Computed values

trigonal WMoS2Te2 [P3m1], vanadium replacing tungsten, on 1 of 4 sublattice sites
functional: DFT (PBE)
remark: doubtful: it includes the strain energy of another functional's geometry
substitutional energy: -0.62 eV

1T-SnSe2 [P-3m1]
functional: DFT (LDA)
remark: doubtful: it includes the strain energy of another functional's geometry
formation enthalpy: -0.33 eV per atom
observed: formation enthalpy -124.7 kJ/mol (298 K)

monoclinic Ag4AlIn3Te8 [C2]
functional: DFT (PBE)
formation enthalpy: -0.30 eV per atom

cubic rubidium fluoride [Fm-3m]
functional: HSE06@PBE
theoretical minimum direct band gap: 8.374 eV
observed: band gap 10.3 eV (rock salt, mostly low-temperature values)

Na3SbO4 [P2/c], N substituting for O (5-fold site), 6.25% N
functional: PBE+D3
remark: doubtful
theoretical widest gap in the density of states around EF: 0.689 eV

monoclinic B3N2As [C2/m], (100) slab, 5.4 Å thick
functional: DFT (PBE)
vacuum work function: 5.12 eV

SnGeSiN4, thin (100)-oriented layer, approximately 14 Å thick, indexed in the ordered unit cell, with Hf on the outermost Sn sites
functional: DFT (PBEsol)
vacuum work function: 4.31 eV

TaNbN [P4/nmm], (100) surface, 6.2 Å film
functional: DFT (PBEsol)
electronic density of states near the Fermi level (within about 0.2 eV): 0.811 states/eV per atom

carbon, substitutional phosphorus in a sheet, x_P = 3.12%
functional: DFT (PBE)
remark: doubtful
theoretical widest gap in the density of states around EF: 0.389 eV

SnGe2 [Imm2], (010) surface, 6.4 Å film, hydrogen-capped
functional: DFT (PBE)
theoretical VBM–CBM gap: 0.74 eV

rhombohedral CdHg4S5 [R3m]
functional: MACE-MPA-0 (machine-learned potential)
V/N: 27.0 Å^3/atom

rhombohedral mercuric selenide [R3m], arsenic replacing selenium, (111)-oriented, in-plane biaxial strain of -1.2%, 1 of 16 sites doped
functional: DFT (PBEsol)
lattice parameter a: 4.294 angstrom
unit-cell parameter c: 10.72 angstrom
avg. dopant–NN distance (4 neighbors): 2.546 angstrom
ΔV/V (per-atom volumes): -0.223 %

CuMgS2 [C2/m], (100) surface, 10.0 Å film
functional: RPBE
electronic density of states near the Fermi level (within about 0.2 eV): 0.483 states/eV per atom

costibite CoSbS [Pmn21], (100) surface, 5.4 Å film
functional: DFT (PBEsol)
average nearest-neighbor distance ⟨dNN⟩: 2.198 angstrom
distance between the top and bottom atomic planes of the slab: 3.505 angstrom
minimum interatomic distance: 2.061 angstrom

hexagonal Mg2Sc [P63/mmc], (10-10) slab, 8.3 Å thick
functional: AM05
remark: doubtful: it includes the strain energy of another functional's geometry
E_surf: 1.02 J m-2

monoclinic InAlO3 [C2/m], (001) slab, 5.9 Å thick
functional: DFT (PBE)
electron affinity χ: 5.39 eV

hexagonal lanthanum(III) oxide, nitrogen replacing oxygen (6-fold site), on 1 of 18 sublattice sites
functional: DFT (PBE)
substitutional energy: 5.22 eV

rhombohedral InGaMgO4 [R3m], neutral gallium monovacancy, 28-atom supercell, elemental reference states
functional: MACE-MPA-0 (machine-learned potential)
energy of formation: 8.28 eV

Sb4Se5S, two-dimensional crystal
functional: HSEsol
electron affinity χ: 4.56 eV

tetragonal KCo2SbAs [I4mm]
functional: SevenNet-0 (machine-learned potential)
c44: 15.59 GPa

fcc cobalt metal, (111) slab, 12.2 Å thick
functional: DFT (LDA)
remark: doubtful: it includes the strain energy of another functional's geometry
E_surf: 2.60 J m-2
observed: Co (Fm-3m): mean surface energy 2.282 J/m² (high temperature, near melting point)

tetragonal Bi2OS2 [P4/nmm], two-dimensional crystal, number of layers: 1
functional: r²SCAN+D3(BJ)
electron affinity χ: 3.93 eV

trigonal Co2Pd [P-3m1], (11-20) slab, 5.3 Å thick
functional: DFT (PBE)
E_surf: 1.83 J m-2

trigonal Ga2SeS [P3m1]
functional: DFT (r2SCAN)
theoretical minimum direct band gap: 1.645 eV